Computed values

formula & space group & case & theory & result \\
\hline
trigonal Pd$_{2}$TeSe$_{6}$(11$\bar{2}$0) surface & P$\bar{3}$1m & thickness t = 6.7 Å & DFT (r2SCAN) & mean distance to the nearest neighbour 2.503 Å; distance between the film's outermost nuclei 5.247 Å; shortest distance between two atoms 2.428 Å \\
Si5C3 & I-42m & - & PET-OMAD-S+D3(BJ) (machine-learned potential) & elastic constant C44 157.5 GPa; Poisson's ratio (Hill average) 0.214; Vickers hardness (empirical estimate) 18.25 GPa; longitudinal speed of sound in a polycrystal 10.49 km/s; transverse speed of sound in a polycrystal 6.327 km/s; elastic Debye temperature 906.5 K \\
cubic VMn$_{2}$As & Fm$\bar{3}$m & P on the As site ($\mathrm{P_{As}}$), sublattice concentration 1/8 & HLE17 & density of states within about 0.4 eV of the Fermi level 0.351 states/eV per atom \\
orthorhombic Cu$_{2}$GeS$_{2}$Te & Imm2 & - & PBEsol+U & hole mass (harmonic mean over directions) 0.238 m_e \\